Calculated properties

Within DFT (LDA), ordered In0.75Ga0.25Te (space group I422) (+3% biaxial strain parallel to (001), zero out-of-plane strain) is found to have a strain energy Es of 9.831 meV/atom and a mean biaxial stress (tension positive) of 1.736 GPa. Ga4Na9 (space group Cmcm) ((001) biaxial strain, ε = +1%) was studied in DFT-PBEsol, where its strain energy Es equals 0.712 meV/atom and its mean biaxial stress (tension positive) equals 0.437 GPa.